crystal; system; method; remark; singlet TS enthalpy relative to isolated reactants (T = 298 K) [kJ mol⁻¹]
gas-phase reaction Ru(cyclo[CHCHCHCHN])(EtCp) + Si(OH)(NH2)3 → Ru(OSi(NH2)3)(EtCp) + cyclo[CHCHCHCHNH]; "second reactant: a molecular model of a silanol on nitride; surface modeled: silicon nitride"; PW6B95-D3(BJ)//ωB97X-D3(BJ); "not checked against measurements; the saddle lies below the separated products; another of the model's groups binds in the highest saddle, which may lie too low; part of the path wasn't followed, so the barrier may be higher"; 78.3